Calculated properties

the gas-phase ion-pair formation e⁻ + SiF3 → SiF2⁺ + F⁻ + e⁻ by ωB97M-V//ωB97X-D3(BJ) (remark: not checked against measurements) => thermodynamic threshold energy at 0 K 11.73 eV
F-atom loss on electron ionization of gaseous CoF4 (products: CoF3⁺ + F + 2 e⁻) by PBE0-D3(BJ)//ωB97X-D3(BJ) (remark: not checked against measurements; a ground state's spin is unsure) => thermodynamic threshold energy at 0 K 14.75 eV
gas-phase ion-pair formation e⁻ + Sn(OtBu)2 → Sn(OtBu)⁺ + OtBu⁻ + e⁻ by r2SCAN-D4//ωB97X-D3(BJ) (remark: not checked against measurements) => thermodynamic threshold energy at 0 K 7.99 eV
gas-phase dissociative ionization e⁻ + ZnEt(CF3) → ZnEt⁺ + CF3 + 2 e⁻ by r2SCAN-D4//ωB97X-D3(BJ) (remark: not checked against measurements) => thermodynamic threshold energy at 0 K 10.02 eV
gas-phase ion-pair formation e⁻ + SnF4(PMe3) → SnF3(PMe3)⁺ (as loosely held pieces) + F⁻ + e⁻ by ωB97M-V//ωB97X-D3(BJ) (remark: not checked against measurements) => thermodynamic threshold energy at 0 K 6.41 eV
the gas-phase ion-pair formation e⁻ + IrCp(chd) → Ir(chd)⁺ + Cp⁻ + e⁻, chd: 1,3-cyclohexadiene by PBE0-D3(BJ)//ωB97X-D3(BJ) (remark: not checked against measurements) => thermodynamic threshold energy at 0 K 9.74 eV
the gas-phase dissociative ionization e⁻ + SnMe(OH) → Sn(OH)⁺ + CH3 + 2 e⁻ by B2GP-PLYP-D3(BJ)//ωB97X-D3(BJ) (remark: not checked against measurements) => thermodynamic threshold energy at 0 K 9.08 eV
the gas-phase dissociative electron attachment e⁻ + FeI(CO)3 → Fe(CO)3 + I⁻ by PBE0-D3(BJ)//ωB97X-D3(BJ) (remark: not checked against measurements; a ground state's spin is unsure) => thermodynamic threshold energy at 0 K -0.47 eV
the gas-phase ion-pair formation e⁻ + LaOF → LaO⁺ + F⁻ + e⁻ by PBE0-D3(BJ)//ωB97X-D3(BJ) (remark: not checked against measurements) => thermodynamic threshold energy at 0 K 8.07 eV
the gas-phase dissociative ionization e⁻ + InMe3(PH3) → InMe2(PH3) + CH3⁺ + 2 e⁻ by ωB97M-V//ωB97X-D3(BJ) (remark: not checked against measurements) => thermodynamic threshold energy at 0 K 12.54 eV
the gas-phase dissociative electron attachment e⁻ + C3H6 → CH3CCH2⁻ + H, parent molecule: propene by ωB97M-V//ωB97X-D3(BJ) (remark: not checked against measurements) => thermodynamic threshold energy at 0 K 3.92 eV
gas-phase dissociative electron attachment e⁻ + ZnCl(NEtMe) → Zn(NEtMe) + Cl⁻ by r2SCAN-D4//ωB97X-D3(BJ) (remark: not checked against measurements) => thermodynamic threshold energy at 0 K 1.02 eV
the gas-phase dissociative ionization e⁻ + TaCl5(NHMe2) → TaCl5 + HNMe2⁺ + 2 e⁻ by ωB97M-V//ωB97X-D3(BJ) (remark: not checked against measurements) => thermodynamic threshold energy at 0 K 9.56 eV
the gas-phase dissociative electron attachment e⁻ + SiOF → SiO⁻ + F by B2GP-PLYP-D3(BJ)//ωB97X-D3(BJ) (remark: not checked against measurements) => thermodynamic threshold energy at 0 K 3.53 eV
the gas-phase ion-pair formation e⁻ + Hf(SiH3)Cl3 → HfCl3⁺ + SiH3⁻ + e⁻ by PBE0-D3(BJ)//ωB97X-D3(BJ) (remark: not checked against measurements) => thermodynamic threshold energy at 0 K 9.05 eV
Cl-atom loss on electron ionization of gaseous CHFClI (products: CHFI⁺ + Cl + 2 e⁻) by ωB97M-V//ωB97X-D3(BJ) => thermodynamic threshold energy at 0 K 11.52 eV
the gas-phase dissociative ionization e⁻ + SnCl2(AsH3) → SnCl2 + AsH3⁺ + 2 e⁻ by CCSD(T)//ωB97X-D3(BJ) (remark: not checked against measurements) => thermodynamic threshold energy at 0 K 10.00 eV
the gas-phase dissociative ionization e⁻ + SnMe(OMe) → SnMe⁺ + OCH3 + 2 e⁻ by CCSD(T)//ωB97X-D3(BJ) (remark: not checked against measurements) => thermodynamic threshold energy at 0 K 10.23 eV
the gas-phase ion-pair formation e⁻ + Rh(O)H → RhO⁺ + H⁻ + e⁻ by r2SCAN-D4//ωB97X-D3(BJ) (remark: not checked against measurements) => thermodynamic threshold energy at 0 K 10.86 eV
gas-phase dissociative ionization e⁻ + Ni(dmap)2 → Ni(dmap) + dmap⁺ (rearranged) + 2 e⁻, dmap: 1-dimethylamino-2-propoxo by PBE0-D3(BJ)//ωB97X-D3(BJ) (remark: not checked against measurements) => thermodynamic threshold energy at 0 K 9.22 eV
CCl3 + O⁻ channel of DEA to gaseous CCl3O, parent molecule: trichloromethoxy radical by B2GP-PLYP-D3(BJ)//ωB97X-D3(BJ) (remark: not checked against measurements) => thermodynamic threshold energy at 0 K 2.10 eV
gas-phase dissociative electron attachment e⁻ + GaCl3(py) → GaCl2(py)⁻ (as loosely held pieces) + Cl, py: pyridine by ωB97M-V//ωB97X-D3(BJ) (remark: not checked against measurements) => thermodynamic threshold energy at 0 K 2.04 eV
gas-phase dissociative ionization e⁻ + ZrCl2(OtBu) → ZrCl2 + OtBu⁺ (rearranged) + 2 e⁻ by ωB97M-V//ωB97X-D3(BJ) (remark: not checked against measurements) => thermodynamic threshold energy at 0 K 11.23 eV
gas-phase reaction e + SnI3 → SnI2⁺ + I + 2e with rearrangement of the fragment ion by ωB97M-V//ωB97X-D3(BJ) (remark: not checked against measurements) => thermodynamic threshold energy at 0 K 9.70 eV